Q: What does HSE06 on r²SCAN geometries give for a Zn atom (bonded to 4 O; 2.76 Å from the defect) at an O vacancy holding one H (charge -1; as H on metal; the missing O was bonded to 1 Ga and 3 Zn; nearest metals Ga at 1.7 Å, Zn at 1.8 Å, Zn at 2.3 Å, Zn at 2.6 Å and Zn at 3.1 Å) in non-crystalline Ga-Zn oxide of metal composition Ga:Zn = 1:5 (remark: such values missed their lab check; a learned potential made the glass; it may ionize in a larger cell; metals trap two of the electrons, and in HSE06 such forms are almost never as stable as charge +1)?
A: The zinc-67 quadrupolar coupling C_Q is 16.9 MHz.

Q: What does HSE06 on r²SCAN geometries give for a Zn atom (neighbours O at 1.96, 2.07 and 2.09 Å; H at 1.67 Å; nearest metal Zn at 2.84 Å; 1.67 Å from the defect) at an O vacancy holding one H (charge -1; as H on metal; the missing O was bonded to 3 In and 1 Zn; nearest metals In at 1.6 Å, In at 2.0 Å, Zn at 2.3 Å, In at 2.7 Å and In at 3.6 Å) in non-crystalline In-Zn oxide of metal composition In:Zn = 1:3 (remark: such values missed their lab check; a learned potential made the glass; it may ionize in a larger cell; metals trap two of the electrons, and in HSE06 such forms are almost never as stable as charge +1)?
A: The zinc-67 quadrupolar coupling C_Q is -25.9 MHz and the ηQ is 0.33.

Q: What does LAK on r²SCAN geometries give for a Zn atom (with a share of the trapped electrons; neighbours O at 1.98, 2.02 and 2.11 Å; nearest metal In at 2.62 Å; 1.27 Å from the defect) at an O vacancy (charge 0; the missing O was bonded to 2 In and 1 Zn; nearest metals Zn at 1.3 Å, In at 2.1 Å, In at 2.2 Å, Ga at 2.9 Å and Ga at 3.0 Å) in amorphous InGaZnO_x (In/Ga/Zn molar ratio 2/1/3) (remark: such values missed their lab check; a learned potential made the glass)?
A: The zinc-67 quadrupolar coupling C_Q is 20.3 MHz and the ηQ is 0.73.

Q: What does r2SCAN give for a Zn atom (bonded to 5 O; 2.42 Å from the defect) at an O vacancy holding one H (charge -1; as H on metal; the missing O was bonded to 1 Ga and 3 Zn; nearest metals Zn at 1.7 Å, Ga at 1.9 Å, Zn at 1.9 Å, Zn at 2.0 Å and Zn at 3.5 Å) in non-crystalline Ga-Zn oxide of metal composition Ga:Zn = 1:2 (remark: such values missed their lab check; a learned potential made the glass; it may ionize in a larger cell; metals trap two of the electrons, and in HSE06 such forms are almost never as stable as charge +1)?
A: The zinc-67 quadrupolar coupling C_Q is 15.3 MHz and the ηQ is 0.47.